r2SCAN on r2SCAN+rVV10 geometries run on amorphous SiO2 surface at a coverage of 4.1 F atoms per nm², C atom (bonded to 3 H and Hf) of intact adsorbed Hf(MeCp)2Me(OMe), areal coverage of 0.69 per square nanometer (remark: one small patch, and a learned potential made the glass; the surface is metastable, as it has a lower form; partly dissociated, with a bond stretched by over 18%) finished: net Bader charge of the carbon atom in the ground state = -0.31 e, Bader charge on core-ionised C, counting the hole's positive charge = -1.20 e, gain in QTAIM electron population of the adsorbate due to the core hole (exaggerates the charge transfer) = 0.06
r²SCAN run on 4H-CSi, (Ti_Si + Ga_Si) complex, 4H, -1 charge state, two Si sites coordinated by 4 C (1.89–1.90 Å) and by 4 C (1.88–1.89 Å) respectively finished: Bader partial charge q on one carbon atom lying 1.2 Å from the defect center = -2.28 e, mean Bader charge per atom for 4 C atoms lying 2.5 Å from the defect center = -2.56 e, Bader partial charge q on one silicon atom lying 2.7 Å from the defect center = 2.79 e, mean Bader charge per atom for 2 C atoms lying 3.4 Å from the defect center = -2.56 e, Bader partial charge q on one silicon atom lying 3.5 Å from the defect center = 2.77 e, mean Bader charge per atom for 4 Si atoms lying 4.1 Å from the defect center = 2.77 e
r2SCAN on r2SCAN+rVV10 geometries run on amine-functionalized monoclinic HfO2(001) bearing 3.8 bridging NH2 and 3.8 bridging OH groups per square nanometer, C atom (in C7H5CoO2; bonded to O and Co) of reacted CoCp(CO)2 (turned into C7H7CoNO2 (with NH2 from the slab, on Hf)), areal coverage of 0.95 per square nanometer (remark: the surface is metastable, as it has a lower form; other products may be lower; less sure, as electrons probably drifted into a level that the hole pulls down) finished: Bader charge on core-ionised C, counting the hole's positive charge = 0.24 e, gain in QTAIM electron population of the adsorbate due to the core hole (exaggerates the charge transfer) = 0.21